Calculated properties

InGaZnO4 in the amorphous state, In atom (bonded to 5 O; 3.31 Å from the defect) at interstitial H (charge +1; as a hydroxyl; nearest metals Ga at 2.5 Å, In at 2.7 Å, In at 2.8 Å, Ga at 3.1 Å and In at 3.1 Å) by r²SCAN (remark: such values missed their lab check, which had only other elements; a learned potential made the glass) -> ¹¹⁵In quadrupole coupling C_Q (eQV_zz/h) 114 MHz, electric field gradient asymmetry parameter 0.17